Simulation summary

Formula & Case & Theory & Remark & Result \\
\hline
reaction Ru(dmbd)(CO)3* + O* → Ru(CH3C(CH2)C(CH2)CH2)(CO)3* + OH* on Ru(10-15) & dmbd: 2,3-dimethylbutadiene & optB88-vdW//rev-vdW-DF2 & this method puts whole depositions too far uphill & ΔE$_{rxn}$ (species adsorbed separately) -0.51 eV \\
the reaction Al(CH3)Br* → Al(CH3)* + Br* on Al-terminated γ-TiAl(110) & - & r2SCAN+rVV10//rev-vdW-DF2 & this method puts whole depositions too far uphill; the slab's lower magnetic state isn't used & ΔE$_{rxn}$ (species adsorbed separately) 0.08 eV \\
Si(001) 2×1 surface without co-adsorbates & reaction H* + H* → H2(g) (recombinative desorption) at neighbouring atoms of two dimers in one row (Si-H and Si-H), 2.36 nm² surface cell & HSE06-D3(BJ)//r2SCAN+rVV10 & not checked against measurements; a bare dimer is flat rather than buckled in some state; the reference surface relaxed to a lower form & E$_{rxn}$ to fully separated products 1.86 eV; reaction energy to the adsorbed products, before desorption 2.10 eV \\
pristine TiN(100) & reaction [C4H10O3Si]H* + MoO2Cl2 → [C4H10O3Si]MoOCl2(OH)* at a full inhibitor layer of butyltrihydroxysilane (bound by Si(nBu)(OH)3 → SiC4H11O3* + ½ H2; 5.6 per nm²), 1.78 nm² supercell & optB88-vdW//r2SCAN+rVV10 & not checked against measurements & reaction energy from the separated reactants to the adsorbed products 2.02 eV \\
reaction Al(CH$_3$)$_2$Cl* + ScI$_3$* → Al(CH$_3$)$_2$ClI* + ScI$_2$* on the Al/Sc-terminated Al$_3$Sc(111) surface & - & r2SCAN+rVV10//rev-vdW-DF2 & this method puts whole depositions too far uphill & ΔE$_{rxn}$ (species adsorbed separately) 1.08 eV \\
otherwise H-covered Si0.5Ge0.5(001)-2×1 & reaction Cl* + H* → HCl(g) (recombinative desorption) at neighbouring atoms of two dimers in one row (Si-Cl and Si-H), 2.46 nm² cell & RPBE//r2SCAN+rVV10 & not checked against measurements; one random arrangement of the alloy & E$_{rxn}$ to fully separated products 2.78 eV; reaction energy to the adsorbed products, before desorption 2.81 eV; energy cost of desorbing the gaseous product from the surface -0.03 eV \\
loss of one H atom from adsorbed CH$_2$NH to the Mo(110) surface, leaving CHNH* and H* & - & RPBE//rev-vdW-DF2 & not checked against measurements & ΔE$_{rxn}$ (species adsorbed separately) -0.58 eV \\
reaction Si2H6* → 2 SiH3* on Si-terminated NiSi2(111) precovered with 3.3 acac per nm² & 1.54 nm² cell, acac: acetylacetonate & rev-vdW-DF2 & not checked against measurements & ΔE$_{rxn}$ (species adsorbed separately) -0.74 eV \\
amorphous SiO2 with 4.1 OH per nm² & reaction [C2H3O2]* + CoCp2 → C5H5* + [C2H3O2]Co(C5H5) (CoCp2 = bis(cyclopentadienyl)cobalt) at a full inhibitor layer of acetic acid (bound by AcOH + OH* → C2H3O2* + H2O; 3.4 per nm²), less one molecule per cell,, 1.45 nm² cell & optB88-vdW//r2SCAN+rVV10 & not checked against measurements; one patch of a glass that a learned potential made; the slab has a lower form & energy of the separated products relative to the separated reactants 1.43 eV \\
CH$_3$NH$_2$* dissociation to CH$_2$NH$_2$* + H* on the NiAl(110) surface exposing both Al and Ni & - & optB88-vdW//rev-vdW-DF2 & not checked against measurements & ΔE$_{rxn}$ (species adsorbed separately) 0.71 eV \\
reaction Rh(hfac)* + O* → Rh(CF3C(O)CC(CF3)O)* + OH* on Rh(111) & hfac: hexafluoroacetylacetonate & rev-vdW-DF2 & this method puts whole depositions too far uphill & ΔE$_{rxn}$ (species adsorbed separately) 0.21 eV \\
reaction iPr-amd* + HI* → HiPr-amd* + I* on Co(0001) & HiPr-amd: N,N'-diisopropylacetamidine, iPr-amd: N,N'-diisopropylacetamidinate & r2SCAN+rVV10//rev-vdW-DF2 & not checked against measurements & ΔE$_{rxn}$ (species adsorbed separately) -1.61 eV \\
loss of one H atom from adsorbed CH$_3$CH to the surface, forming CH$_3$C* and H*, on Si-terminated NbSi$_2$(10$\bar{1}$2) & - & optB88-vdW//rev-vdW-DF2 & not checked against measurements & ΔE$_{rxn}$ (species adsorbed separately) -0.20 eV \\
bond cleavage in adsorbed SiIN(C(CH$_3$)(NCH(CH$_3$)$_2$))(CH(CH$_3$)$_2$) yielding the adsorbates SiN(C(CH$_3$)(NCH(CH$_3$)$_2$))(CH(CH$_3$)$_2$) and I on NiSi(111) with mixed Ni/Si termination & - & optB88-vdW//rev-vdW-DF2 & not checked against measurements; the surface itself rearranges & ΔE$_{rxn}$ (species adsorbed separately) -0.90 eV \\
the reaction CH3C(C)O* → CH3CO* + C* on Ir(111) & - & optB88-vdW//rev-vdW-DF2 & not checked against measurements & ΔE$_{rxn}$ (species adsorbed separately) -0.11 eV \\
amorphous Si3N4 with 4.3 NH2 and 4.3 NH per nm² & reaction [C5H7O2]* + Mo(PhEt)2 → [C5H7O2]Mo(PhEt)* + PhEt (Mo(PhEt)2 = bis(ethylbenzene)molybdenum) at a full inhibitor layer of acetylacetone (enol) (bound by Hacac + NH2* → C5H7O2* + NH3; 3.4 per nm²), less one molecule per cell,, 1.16 nm² cell & rev-vdW-DF2//r2SCAN+rVV10 & not checked against measurements; its edge-sharing tetrahedra may be unusually reactive; one patch of a glass that a learned potential made; the slab has a lower form & energy of the separated products relative to the separated reactants 0.35 eV \\
Ge(100)-(2×1):Cl with one Cl on each dimer atom & etch step (*Ge)2(*GeCl)GeCl + Cl(g) → (*Ge)(*GeCl)GeCl2 + *Ge• (Cl• breaking the Ge-Ge back bond), 1.28 nm² surface cell & RPBE//r2SCAN+rVV10 & not checked against measurements; its electronic state is in doubt; without the halogen atom's spin-orbit coupling & best-site reaction energy, ΔE$_r$, with the separated reactants as the zero of energy -0.89 eV \\
*MoO(HCl)NCl$_2$ → *MoONCl$_2$ + *HCl on β-Mo$_2$N(001) (Mo/N-terminated) & - & rev-vdW-DF2 & this method puts whole depositions too far uphill & ΔE$_{rxn}$ (species adsorbed separately) -0.28 eV \\
the reaction Si2H6* → SiH3SiH2* + H* on Si-terminated CoSi2(111) precovered with 6.3 CH2CHCH2 per nm² & 1.12 nm² cell & r2SCAN+rVV10//rev-vdW-DF2 & not checked against measurements; the surface itself rearranges; the layer rearranges into a higher form than its reference, and a lower one may exist; the search may have missed a lower arrangement of the layer & ΔE$_{rxn}$ (species adsorbed separately) 0.70 eV \\
Al(N(CH$_3$)$_2$)(acac)* → Al(acac)* + N(CH$_3$)$_2$* on the Al/Co-terminated CoAl(110) surface & acac: acetylacetonate & r2SCAN+rVV10//rev-vdW-DF2 & this method puts whole depositions too far uphill; the slab's lower magnetic state isn't used & ΔE$_{rxn}$ (species adsorbed separately) 0.26 eV \\
bare W(110) & reaction [C5H14NSi]* + Si2Cl6 → Cl* + [C5H14NSi]Si(SiCl3)Cl2* at a full inhibitor layer of (dimethylamino)trimethylsilane (bound by SiMe3(NMe2) → SiC5H14N* + ½ H2; 2.0 per nm²), 1.48 nm² cell & r2SCAN+rVV10 & not checked against measurements & reaction energy from the separated reactants to the adsorbed products -0.22 eV \\
RhSi(011) surface reaction SiI$_2$OC(CH$_3$)(CHC(CH$_3$)(O)) → SiIOC(CH$_3$)(CHC(CH$_3$)(O)) + I (all species adsorbed, Si termination, MnP prototype, axes b < a < c) & - & optB88-vdW//rev-vdW-DF2 & not checked against measurements & ΔE$_{rxn}$ (species adsorbed separately) -0.52 eV \\
a-TiO$_2$ with a surface OH coverage of 4.1 per nm² & reaction O-H* + MoO2Br2 → O-MoOBr2(OH)*, 1.46 nm² supercell & HSE06-D3(BJ)//r2SCAN+rVV10 & not checked against measurements; one patch of a glass that a learned potential made & reaction energy from the separated reactants to the adsorbed products -1.34 eV \\
a-Al$_2$O$_3$ with a surface OH coverage of 7.2 per nm² & reaction O-H* + AlMe2(OiPr) → O-AlMe2* + iPrOH (AlMe2(OiPr) = isopropoxodimethylaluminium) at a full inhibitor layer of acetylacetone (enol) (bound by Hacac + OH* → C5H7O2* + H2O; 3.6 per nm²), less one molecule per cell,, 1.11 nm² supercell & rev-vdW-DF2//r2SCAN+rVV10 & not checked against measurements; one patch of a glass that a learned potential made; the slab has a lower form & energy of the separated products relative to the separated reactants -0.73 eV \\
amorphous SiO$_2$ containing one OH for every six silicon atoms (simulated as Si$_{36}$O$_{75}$H$_6$) & reaction Si-O + HF → Si-F + H-O of one molecule with one Si-O bond, breaking one 1.64 Å bond, chosen for its low saddle-point energy, between an attacked Si with 4 O ligands and a leaving O linking 2 Si at an angle of 120° & r2SCAN on r2SCAN+rVV10 geometries & the same calculation in r2SCAN+rVV10 missed its lab check on reaction energies; the glass is a bond-switching model; counted from a lower form of the glass & energy of the product minus that of the free molecule plus the empty glass -0.56 eV \\
amorphous HfO2 with 6.7 OH per nm² & reaction OH* + CF3C2H4SH → C3H4F3S* + H2O, 1.19 nm² cell & r2SCAN+rVV10 & not checked against measurements; one patch of a glass that a learned potential made & reaction energy from the separated reactants to the adsorbed products -1.05 eV; energy of the separated products relative to the separated reactants 0.58 eV; reaction energy for desorption of the gaseous product 1.63 eV \\
amorphous Si$_2$N$_2$O (1.7 NH$_2$/nm², 3.4 OH/nm², 3.4 NH/nm²) & reaction N-H* + B2H6 → N-B2H5* + H2, 1.18 nm² supercell & rev-vdW-DF2//r2SCAN+rVV10 & not checked against measurements; its edge-sharing tetrahedra may be unusually reactive; one patch of a glass that a learned potential made; other bonds change too; the slab has a lower form & reaction energy from the separated reactants to the adsorbed products -0.76 eV; energy of the separated products relative to the separated reactants -0.69 eV; reaction energy for desorption of the gaseous product 0.06 eV \\
reaction Ta(Cp)* → Ta(cyclo[CCHCHCHCH])* + H* on Si-terminated TaSi2(10-12) & - & RPBE//rev-vdW-DF2 & this method puts whole depositions too far uphill & ΔE$_{rxn}$ (species adsorbed separately) 0.42 eV \\